Calculated properties

[PBE] In3Al2PAs4 (R3m): lowest optical phonon frequency at Γ (imaginary shown as negative) = 33.46 cm⁻¹
[PBEsol] AuCuSn2 (P-3m1): lowest optical phonon frequency at Γ (imaginary shown as negative) = 85.83 cm⁻¹
[MACE-MPA-0 (machine-learned potential)] CrFeRh2 (Pmmm): lowest optical phonon frequency at Γ (imaginary shown as negative) = 111.0 cm⁻¹
[PET-OMat-S (machine-learned potential)] Li3InGa (R3m): lowest optical phonon frequency at Γ (imaginary shown as negative) = 115.2 cm⁻¹
[PBE] Ni2GeSi (Pmn21): lowest optical phonon frequency at Γ (imaginary shown as negative) = 118.6 cm⁻¹
[PET-OMat-S (machine-learned potential)] Li2CdSiGe2 (R3m): lowest optical phonon frequency at Γ (imaginary shown as negative) = 49.04 cm⁻¹
[PBE] LuZrAu4 (C2/m): lowest optical phonon frequency at Γ (imaginary shown as negative) = 67.53 cm⁻¹
[PET-OMat-S (machine-learned potential)] MnSiSb2 (P3m1): lowest optical phonon frequency at Γ (imaginary shown as negative) = 20.99 cm⁻¹
[PET-OMat-S (machine-learned potential)] RhCo (P-6m2): lowest optical phonon frequency at Γ (imaginary shown as negative) = 163.2 cm⁻¹
[PET-OMAD-S (machine-learned potential)] CdSnSb2 (R3m): lowest optical phonon frequency at Γ (imaginary shown as negative) = 31.52 cm⁻¹
[PET-OMAD-S (machine-learned potential)] NaAuPb (Fmmm): lowest optical phonon frequency at Γ (imaginary shown as negative) = 35.00 cm⁻¹
[LDA] ordered PbS0.8Se0.2 (I4/mmm): lowest optical phonon frequency at Γ (imaginary shown as negative) = 27.39 cm⁻¹
[SevenNet-0 (machine-learned potential)] Mn2AlSb (P2_1): lowest optical phonon frequency at Γ (imaginary shown as negative) = 78.75 cm⁻¹
[PBEsol] WGeSi (I4mm): lowest optical phonon frequency at Γ (imaginary shown as negative) = 185.6 cm⁻¹
[MACE-MPA-0 (machine-learned potential)] Pb4SnS2Te3 (R-3m): lowest optical phonon frequency at Γ (imaginary shown as negative) = -59.93 cm⁻¹
[PET-OMat-S (machine-learned potential)] CdSiAs2 (R3m): lowest optical phonon frequency at Γ (imaginary shown as negative) = 50.32 cm⁻¹